DFT results

tetragonal Ti<sub>2</sub>Mn<sub>2</sub>CoIrGe<sub>2</sub> in P-4m2 | r2SCAN meta-GGA | volume: 12.7 Å³/atom
tetragonal K<sub>4</sub>NpF<sub>10</sub> in I4/m | r2SCAN meta-GGA | theoretical band gap with spin-orbit coupling: 0.00 eV
triclinic MgNiW<sub>2</sub>O<sub>8</sub> in P1 | r²SCAN+U | log moment slope with log volume: 0.02 | hydrostatic bulk modulus: 126 GPa
tetragonal YAgGa<sub>2</sub>Al in I-4m2 | r2SCAN meta-GGA | volume: 18.9 Å³/atom
tetragonal Fe<sub>4</sub>Pt<sub>5</sub>Al in P4/mmm | r2SCAN meta-GGA | absorption of a small sphere in water (400 to 700 nm): 13 μm²/μm³ | absorption of a small sphere in water (700 to 1350 nm): 5.4 μm²/μm³
orthorhombic Y<sub>3</sub>Si<sub>2</sub>O<sub>8</sub>Cl in Pnma | r2SCAN meta-GGA | energy above hull: 0.0 meV/atom | cohesive energy: 6.77 eV/atom | density: 4.29 g/cm³
orthorhombic Y<sub>4</sub>Ir<sub>3</sub>Ga in Pmm2 | r2SCAN meta-GGA | states at Fermi level with spin-orbit coupling: 0.59 per eV per atom
orthorhombic Pt<sub>5</sub>Cu<sub>2</sub>Si in Pbam | r2SCAN meta-GGA | interband ε2 (0.5 eV): 83 | interband ε2 (0.75 eV): 68 | interband ε2 (1 eV): 52 | interband ε2 (1.25 eV): 40 | interband ε2 (1.5 eV): 31 | interband ε2 (2 eV): 20
monoclinic TaPd<sub>6</sub>Ag<sub>3</sub> in P2<sub>1</sub>/m | r2SCAN meta-GGA | mean Bader basin volume (Ta): 12.7 Å³ | mean Bader basin volume (Pd): 16.4 Å³ | mean Bader basin volume (Ag): 16.0 Å³
orthorhombic RbZnCl<sub>3</sub> in Cmc2<sub>1</sub> | r²SCAN+rVV10 shifted to the HSE06 gap | refractive index at 589 nm (along a): 1.72 | refractive index at 589 nm (along b): 1.68 | refractive index at 589 nm (along c): 1.69
rhombohedral ordered Sr<sub>0.25</sub>Ca<sub>0.75</sub>Br<sub>2</sub> in R-3m | HSE06 hybrid DFT | theoretical least direct gap: 5.67 eV | theoretical band gap with spin-orbit coupling: 5.59 eV
cubic Zr<sub>6</sub>Ni<sub>16</sub>Ge<sub>7</sub> in Fm-3m | r2SCAN meta-GGA (remark: metallic, and in good metals electrons carry most of the heat) | electronic thermal conductivity by Wiedemann Franz at 300 K: 10 W/(m K) | bulk over shear modulus: 2.09 | longitudinal sound speed: 6.03 km/s | transverse sound speed: 3.26 km/s | mean sound speed: 3.64 km/s | Debye temperature: 457 K | minimum lattice thermal conductivity: 1.2 W/(m K)